{"compound": "Ir2 Sr13", "space_group": "P-1", "method": "DFT (r2SCAN)", "bulk modulus [GPa]": 13}
{"compound": "Cu1 Ga1 Y1", "space_group": "Pnma", "method": "DFT (r2SCAN)", "bulk modulus [GPa]": 87}